At the fully quasi-harmonic phonons in HSE06 (with r²SCAN's k-mesh correction) level, rock-salt CaO shows a mean linear thermal expansion at 300 K in the full quasi-harmonic approximation by HSE06 of 12.7 10⁻⁶/K. In the lab, CaO (Fm-3m) shows a linear thermal expansion coefficient of 13.12 10⁻⁶/K (298 to 1273 K). At the DFT-r2SCAN level, Ca<sub>2</sub>Ge<sub>7</sub>Rh<sub>12</sub> (P-6, #174) shows a mean energy of a set of vacancies of 1.33 eV.